Computed values

Compound  Space group  Case  lab value  Functional  Magnetic moment [μ_B/atom]
Fe$_{4}$Co$_{3}$Pd  P4/mmm, no. 123  -  -  AM05  2.05
WVSe4  P21/c  spins ferromagnetic  -  DFT (PBE)  0.28
Pb2FeNbO6  P4/mmm  +1.6% biaxial strain in the (001) plane  -  SCAN  0.49
FeCoMnNi  Pmmm, no. 47  with the lattice vectors of FeCoPtNi  unstrained FeCoMnNi (fcc, Fm-3m): saturation moment per atom 0.19 μB (as-cast, not at 0 K)  DFT-LDA  1.30